With RPBE, we obtain for the Mg2Zr (001) surface (space group I4/mmm) a hydrogen adsorption energy calculated with the RPBE functional of -0.24 eV.